Calculated properties

| formula | space group | system | functional | result |
|---|---|---|---|---|
| ZrTiSiGe | Pm | at 6 GPa | DFT (LDA) | lattice parameter a 5.093 Å; unit-cell parameter b 3.664 Å; cell parameter along the c axis 6.658 Å; calculated density 6.410 g cm⁻³; avg. NN distance r_NN 2.521 Å; smallest first-neighbour distance of silicon 2.436 Å |
| W6PtAl | Pm-3 | - | DFT-PBEsol | lattice parameter a 4.970 Å; calculated density 17.92 g cm⁻³; avg. NN distance r_NN 2.535 Å |